DFT results

## In3GaTe4 in Pm
DFT-LDA results
remark: doubtful: it includes the strain energy of another functional's geometry
E_form: -0.27 eV atom⁻¹